| Compound | Symmetry | Method | Density [g/cm³] | Mean distance to the nearest neighbour [Å] | Lattice constant a [Å] | Lattice constant c [Å] | Mean distance from the Br site to its first shell of neighbours [Å] |
|---|---|---|---|---|---|---|---|
| AgTlGeBr$_6$ | P312 | DFT-r2SCAN | 4.795 | 2.634 | 7.040 | 6.973 | 2.511 |